DFT results

## AgCuS (Cmcm, No. 63), (001) biaxial strain, ε = -3%
r2SCAN meta-GGA results
E$_{strain}$: 18.31 meV per atom
avg. in-plane stress (+ = tension): -5.583 GPa

## TiZrCN (R3m, No. 160), [1-100] axis strained by -2.4%, remaining dimensions unchanged
PET-OMAD-S (machine-learned potential) results
E$_{strain}$: 9.046 meV per atom
uniaxial stress (+ tensile, − compressive): -11.31 GPa

## Cd3Hg2Se2Te3 (Cm), +1.6% biaxial strain in the (001) plane, other dimensions held
Stillinger-Weber (force field) results
E$_{strain}$: 5.316 meV per atom
avg. in-plane stress (+ = tension): 1.647 GPa

## Cd6S2SeTe3 (Cm), -1% biaxial strain in the (001) plane
DFT (PBEsol) results
E$_{strain}$: 1.091 meV per atom
avg. in-plane stress (+ = tension): -0.571 GPa

## TaWMo4CuIr (Pmm2), +3% biaxial strain in the (010) plane
HISS results
E$_{strain}$: 46.24 meV per atom
avg. in-plane stress (+ = tension): 13.84 GPa

## ScTiPd$_{6}$ (P4/mmm, No. 123), (001) biaxial strain, ε = +2%
PET-OMat-S (machine-learned potential) results
E$_{strain}$: 7.082 meV per atom
avg. in-plane stress (+ = tension): 3.451 GPa

## HgI (I4/mmm), -3% biaxial strain in the (001) plane, other dimensions held
vdW-DF-cx results
remark: doubtful: it relaxed to a cell whose proportions differ from the given one's by over 8%
E$_{strain}$: 10.79 meV per atom
avg. in-plane stress (+ = tension): -1.952 GPa

## spinel TiS$_{2}$, uniaxial [001] strain of -0.8%
r2SCAN-L results
E$_{strain}$: 0.316 meV per atom
uniaxial stress (+ tensile, − compressive): -0.490 GPa

## Pb$_{5}$S$_{2}$SeTe$_{2}$ (I4mm, No. 107), (110) biaxial strain, ε = +0.8%
MACE-MPA-0 (machine-learned potential) results
E$_{strain}$: 0.965 meV per atom
avg. in-plane stress (+ = tension): 0.593 GPa

## Mg2CdZnTe4 (I-42m), +1% biaxial strain in the (001) plane
PET-MAD-S 1.6+D3(BJ) (machine-learned potential) results
E$_{strain}$: 0.752 meV per atom
avg. in-plane stress (+ = tension): 0.386 GPa

## Mg$_{2}$BeZn$_{2}$Te$_{5}$ (I-4m2, No. 119), uniaxial [110] strain of -1.6%
MS0 results
E$_{strain}$: 0.671 meV per atom
uniaxial stress (+ tensile, − compressive): -0.583 GPa

## Ba$_{6}$SSe$_{3}$Te$_{2}$ (C2/m, No. 12), (100) biaxial strain, ε = -2.4%
r2SCAN meta-GGA results
E$_{strain}$: 14.58 meV per atom
avg. in-plane stress (+ = tension): -2.606 GPa

## SiGe$_{4}$C$_{3}$ (I-42m, No. 121), (100) biaxial strain, ε = +3%
vdW-DF results
E$_{strain}$: 19.78 meV per atom
avg. in-plane stress (+ = tension): 6.338 GPa

## CrF$_{6}$ (R-3, No. 148), (11-20) biaxial strain, ε$_{∥}$ = +1.5%, ε$_{⊥}$ = 0
DFT-LDA results
E$_{strain}$: 1.037 meV per atom
avg. in-plane stress (+ = tension): 0.945 GPa

## Ru$_{2}$Ir$_{9}$Co (P4/mmm, No. 123), (100) biaxial strain, ε = -1%
SevenNet-l3i5 (machine-learned potential) results
E$_{strain}$: 3.156 meV per atom
avg. in-plane stress (+ = tension): -3.693 GPa

## WMo$_{3}$S$_{4}$Te$_{4}$ (P-6m2, No. 187), [11-20]–[1-100] shear strain: +2.25%
SevenNet-0+D3(BJ) (machine-learned potential) results
E$_{strain}$: 0.921 meV per atom
stress in shear: 0.630 GPa

## In4Al3Sb7 (R3m), -1.5% biaxial strain in the (0001) plane
MACE-MPA-0 (machine-learned potential) results
E$_{strain}$: 4.269 meV per atom
avg. in-plane stress (+ = tension): -1.392 GPa

## Y2Si2O7 (Fd-3m), +1% uniaxial strain along [110], other dimensions held
r2SCAN meta-GGA results
E$_{strain}$: 1.169 meV per atom
uniaxial stress (+ tensile, − compressive): 4.165 GPa

## U$_{2}$Co$_{3}$Si (P6$_{3}$/mmc, No. 194), (0001) biaxial strain, ε = +2.4%
MACE-MPA-0 (machine-learned potential) results
E$_{strain}$: 15.07 meV per atom
avg. in-plane stress (+ = tension): 6.895 GPa

## LiLuS$_{2}$ (R-3m, No. 166), (0001) biaxial strain, ε = -3%
PET-OMat-S (machine-learned potential) results
E$_{strain}$: 16.75 meV per atom
avg. in-plane stress (+ = tension): -4.754 GPa

## Ag7Zr6F31 (R-3), +1% uniaxial strain along [11-20]
r2SCAN meta-GGA results
E$_{strain}$: 0.332 meV per atom
uniaxial stress (+ tensile, − compressive): 0.848 GPa

## Pb$_{6}$SSe$_{4}$Te (P3m1, No. 156), (0001) biaxial strain, ε = -1.2%
SevenNet-0 (machine-learned potential) results
E$_{strain}$: 1.327 meV per atom
avg. in-plane stress (+ = tension): -0.588 GPa

## InGa$_{5}$P$_{2}$As$_{4}$ (Pm, No. 6), (001) biaxial strain, ε$_{∥}$ = +2.4%, ε$_{⊥}$ = 0
PET-OMAD-S (machine-learned potential) results
E$_{strain}$: 12.58 meV per atom
avg. in-plane stress (+ = tension): 3.476 GPa

## Hf6CN5 (C2/m), -2.4% uniaxial strain along [010], other dimensions held
MACE-MPA-0 (machine-learned potential) results
E$_{strain}$: 10.75 meV per atom
uniaxial stress (+ tensile, − compressive): -12.65 GPa

## In5PAs4 (Imm2), +1.5% biaxial strain in the (100) plane
PET-OMat-S (machine-learned potential) results
E$_{strain}$: 4.177 meV per atom
avg. in-plane stress (+ = tension): 1.503 GPa

## Mn$_{3}$FeCo$_{2}$Ni$_{6}$ (Pmm2, No. 25), (001) biaxial strain, ε = +2%
DFT (PBEsol) results
remark: doubtful
E$_{strain}$: 11.55 meV per atom

## ZnIn$_{2}$Se$_{4}$ (R3m, No. 160), (0001) biaxial strain, ε = +2%
r2SCAN+D3(BJ) results
E$_{strain}$: 6.804 meV per atom
avg. in-plane stress (+ = tension): 2.084 GPa

## La2WO6 (Pmn21), -2.25% biaxial strain in the (001) plane, other dimensions held
DFT (PBEsol) results
E$_{strain}$: 14.56 meV per atom
avg. in-plane stress (+ = tension): -7.322 GPa

## Cd$_{2}$Hg$_{4}$S$_{3}$Se$_{3}$ (Cm, No. 8), (100) biaxial strain, ε = -2.4%
PET-MAD-S 1.6 (machine-learned potential) results
E$_{strain}$: 3.590 meV per atom
avg. in-plane stress (+ = tension): -0.890 GPa

## CuGa4MnSe8 (R3m), +4.5% biaxial strain in the (0001) plane
SevenNet-0 (machine-learned potential) results
E$_{strain}$: 29.76 meV per atom
avg. in-plane stress (+ = tension): 4.622 GPa

## Sc$_{2}$FeCo$_{3}$ (R-3m, No. 166), (0001) biaxial strain, ε$_{∥}$ = +1.6%, ε$_{⊥}$ = 0
DFT (PBEsol) results
E$_{strain}$: 4.501 meV per atom

## CuInSn$_{2}$O$_{6}$ (R3, No. 146), uniaxial [11-20] strain of -1%
DFT (PBEsol) results
E$_{strain}$: 0.774 meV per atom
uniaxial stress (+ tensile, − compressive): -1.791 GPa